rhombohedral Al3InO6 [R3, no. 146], (10-10)-plane biaxial strain: +0.75% by DFT-PBE (remark: doubtful) -> harmonic average of the effective mass of holes over crystal directions 2.241 m0